Simulation summary

compound  case  functional  remark  electron barrier (interface that the polarization points away from) [eV]  electron barrier (interface that the polarization points toward) [eV]  hole barrier (interface that the polarization points away from) [eV]  hole barrier (interface that the polarization points toward) [eV]
MFM capacitor at 0 V (ferroelectric: tetragonal P4mm BaTiO$_3$ (001), both electrodes: Pt (001))  N = 17 cation planes, TiO$_2$-ended film, epitaxially strained fcc Pt electrodes, abrupt interfaces, one polar domain  PBEsol in Quantum ESPRESSO on r2SCAN+rVV10 geometries  the same calculation in HSE06 missed its lab check; carriers spilled into the film in r2SCAN+rVV10, so barriers and fields reflect a pinned band edge, not the interface  0.23  -0.29  1.58  2.10
short-circuited Ru(0001)/HfO$_2$(111)/Ru(0001) capacitor with a polar Pca2_1 film  6 cation planes thick, hcp Ru strained to fit the film, abrupt single-domain model, polarization counted from cubic fluorite, with 1/2 O added for each outermost cation at its top interface, polarized toward the top interface  PBEsol with a finer k-mesh on r2SCAN+rVV10 geometries  the same calculation in HSE06 missed its lab check  1.93  2.43  2.50  1.99